| Crystal | Space group | Functional | Remark | Surface energy [J/m2] |
|---|---|---|---|---|
| (110) LaNiO₆RuSr surface | Pc | r2SCAN | may be polar | 1.47 |